compound	case	theory	remark	NQCC C_Q for ¹⁷O [MHz]	electric-field-gradient (EFG) asymmetry η
a-InGaZnO4 at a low density of 4.75 g/cm³	O atom (bonded to 2 In, 1 Ga and 1 Zn; 2.71 Å from the defect) at an O vacancy holding one H (charge -1; as H on metal; the missing O was bonded to 2 In, 1 Ga and 1 Zn; nearest metals Ga at 1.7 Å, Zn at 2.6 Å, In at 2.6 Å, In at 3.0 Å and Zn at 3.4 Å)	r²SCAN	such values missed their lab check; a learned potential made the glass; it may ionize in a larger cell; metals trap two of the electrons, and in HSE06 such forms are almost never as stable as charge +1; includes a lasting rearrangement of the glass; the sign means little, as η is near 1	-2.60	0.92